Calculated properties

LDA predicts that K6MnSe4 in P63mc (spins alternating (0001) planes) has a calculated electronic band gap of 1.11 eV.

LDA gives ZrW₂Mo in P2/m, #10 (+4.5% [001]/[010] shear strain) a calculated electronic band gap of 0.00 eV.